First-principles data

According to LDA, the potassium tungsten oxide K3W4O12 [Im-3m] has a calculated E_gap of 0.00 eV.
At the HSE06@PBE level, BaCaHf2O6 [P4/mmm] shows a calculated E_gap of 5.40 eV.
According to GFN1-xTB (tight binding), B6N5P [P-6m2] (under 8 GPa pressure) (remark: doubtful: it relaxed to a cell whose proportions differ from the given one's by over 8%) has a calculated E_gap of 0.13 eV.
At the r2SCAN level, Pd2CoNiGe2 [P-6m2] shows a calculated E_gap of 0.00 eV.